[RPBE] SiH4 adsorbed on bare ZrN(100), coverage 0.73 per nm², intact (remark: the program warned about an electronic state): shortest bond from adsorbate Si to surface N = 1.77 Å
[rev-vdW-DF2] SiH2(NMe2)2 adsorbed on bare TiN(100), adsorbed without dissociation, 0.86/nm²: shortest bond from adsorbate Si to surface N = 1.76 Å
[vdW-DF2] SiH2Cl2 precursor or reactant on an unpassivated β-Mo2N(001) surface, adsorbed without dissociation, 0.69/nm² (remark: the slab relaxes otherwise than in r2SCAN+rVV10; the surface is metastable, as it has a lower form; at best metastable, as a reacted form is lower in r2SCAN+rVV10): shortest bond from adsorbate Si to surface N = 1.76 Å